Computed values

## La<sub>3</sub>TaReO<sub>10</sub> (Cm), neutral oxygen vacancy (VO)
r2SCAN results
ΔM<sub>tot</sub> per vacancy: 0.00 μ_B

## Pb<sub>2</sub>PtO<sub>4</sub> (Pbam), neutral oxygen vacancy (VO)
r²SCAN+rVV10 results
ΔM<sub>tot</sub> per vacancy: 0.00 μ_B

## LaPtAl<sub>4</sub> (Cmcm), neutral aluminum vacancy (VAl)
r2SCAN results
ΔM<sub>tot</sub> per vacancy: 0.00 μ_B

## Cu2InO4 (C2/m), neutral O vacancy
r2SCAN results
ΔM<sub>tot</sub> per vacancy: 0.06 μ_B

## CaPdIn2 (Cmcm), neutral Ca vacancy
r2SCAN results
ΔM<sub>tot</sub> per vacancy: 0.00 μ_B

## Cu2MgSiS4 (Pmn21), neutral S vacancy
HSE06 results
ΔM<sub>tot</sub> per vacancy: 0.00 μ_B

## RuTaO<sub>4</sub> (I4<sub>1</sub>md), neutral oxygen vacancy (VO)
r2SCAN results
ΔM<sub>tot</sub> per vacancy: 0.00 μ_B

## Ca3Al2N4 (C2/c), neutral N vacancy
r2SCAN results
ΔM<sub>tot</sub> per vacancy: 1 μ_B

## YMgAu (P-62m), neutral magnesium vacancy (VMg)
r2SCAN results
ΔM<sub>tot</sub> per vacancy: 0.00 μ_B

## In<sub>2</sub>SnSe (I-42d), neutral indium vacancy (VIn)
r²SCAN+rVV10 results
ΔM<sub>tot</sub> per vacancy: 0.00 μ_B

## perovskite YVO<sub>3</sub> (Pnma), neutral oxygen vacancy (Vac<sub>O</sub>)
HSE06 results
ΔM<sub>tot</sub> per vacancy: 0.00 μ_B

## Ca<sub>2</sub>MgAg<sub>3</sub> (P2<sub>1</sub>/m), neutral calcium vacancy (VCa)
r2SCAN results
ΔM<sub>tot</sub> per vacancy: 0.00 μ_B

## ZnSnBi<sub>2</sub> (I-42d), neutral zinc vacancy (VZn)
r²SCAN+rVV10 results
ΔM<sub>tot</sub> per vacancy: 0.00 μ_B

## Sn<sub>3</sub>WO<sub>6</sub> (C2/c), neutral oxygen vacancy (VO)
r2SCAN results
ΔM<sub>tot</sub> per vacancy: 0.00 μ_B

## Zn<sub>2</sub>Sn<sub>2</sub>As<sub>3</sub>N (C2), neutral zinc vacancy (VZn)
r2SCAN results
ΔM<sub>tot</sub> per vacancy: 0.00 μ_B

## GaNbO<sub>4</sub> (gallium niobate) (C2/m), neutral oxygen vacancy (VO)
r2SCAN results
ΔM<sub>tot</sub> per vacancy: 0.00 μ_B

## ZnInAsSe (R3m), neutral selenium vacancy (VSe)
r2SCAN results
ΔM<sub>tot</sub> per vacancy: 0.00 μ_B

## Ta<sub>5</sub>Si<sub>3</sub>N (P6<sub>3</sub>/mcm), neutral nitrogen vacancy (VN)
r2SCAN results
ΔM<sub>tot</sub> per vacancy: 0.00 μ_B

## Sc<sub>2</sub>AlHf<sub>2</sub>N<sub>3</sub> (P6<sub>3</sub>/mmc), neutral aluminum vacancy (VAl)
r2SCAN results
ΔM<sub>tot</sub> per vacancy: 3.49 μ_B

## mullite-type Bi<sub>2</sub>Fe<sub>2</sub>Al<sub>2</sub>O<sub>9</sub>, neutral oxygen vacancy (VO)
r2SCAN results
ΔM<sub>tot</sub> per vacancy: 0.00 μ_B

## ZnAl<sub>2</sub>GeN<sub>4</sub> (I-42m), neutral aluminum vacancy (VAl)
r2SCAN results
ΔM<sub>tot</sub> per vacancy: 3 μ_B

## La<sub>4</sub>Ti<sub>5</sub>Si<sub>4</sub>O<sub>22</sub> (C2/m), neutral oxygen vacancy (VO)
r2SCAN results
ΔM<sub>tot</sub> per vacancy: 0.30 μ_B

## Sc2TiO5 (Cmcm), neutral Sc vacancy
r2SCAN results
ΔM<sub>tot</sub> per vacancy: 1 μ_B

## half-Heusler TiPdSn, neutral palladium vacancy (VPd)
r²SCAN+rVV10 results
ΔM<sub>tot</sub> per vacancy: 0.00 μ_B

## chalcopyrite AgAlSe2 (I-42d), neutral Ag vacancy
r²SCAN+rVV10 results
ΔM<sub>tot</sub> per vacancy: 0.00 μ_B

## ErRuAsO (P4/nmm), neutral oxygen vacancy (VO)
r2SCAN results
remark: 4f moments left out
ΔM<sub>tot</sub> per vacancy: 1.07 μ_B

## La<sub>2</sub>Ni<sub>3</sub>Ir (R-3m), neutral lanthanum vacancy (VLa)
r2SCAN results
ΔM<sub>tot</sub> per vacancy: 0.00 μ_B

## BaRu3O9 (P21/m), neutral O vacancy
r2SCAN results
ΔM<sub>tot</sub> per vacancy: 0.00 μ_B

## Ba<sub>2</sub>GeSe<sub>4</sub> (P2<sub>1</sub>/m), neutral selenium vacancy (VSe)
r²SCAN+rVV10 results
ΔM<sub>tot</sub> per vacancy: 0.00 μ_B

## inverse spinel nickel ferrite (Imma), neutral oxygen vacancy (VO)
r²SCAN+U results
ΔM<sub>tot</sub> per vacancy: 0.00 μ_B

## KSrNb<sub>2</sub>O<sub>6</sub> (Fm-3m), neutral oxygen vacancy (VO)
r2SCAN results
ΔM<sub>tot</sub> per vacancy: 1.18 μ_B

## ZnHf<sub>4</sub>N<sub>3</sub> (P6<sub>3</sub>/mmc), neutral nitrogen vacancy (VN)
r2SCAN results
ΔM<sub>tot</sub> per vacancy: 0.00 μ_B